{"compound": "L10 titanium monoaluminide", "method": "r²SCAN", "elastic stiffness constant C13 [GPa]": 89.05, "elastic stiffness constant C33 [GPa]": 184.0, "elastic stiffness constant C44 [GPa]": 124.1, "isotropic Poisson ratio (VRH)": 0.238, "polycrystalline P-wave velocity [km s⁻¹]": 7.616, "transverse wave speed c_T in a polycrystalline solid [km s⁻¹]": 4.465, "lab value": "TiAl (γ, P4/mmm): Poisson's ratio 0.238"}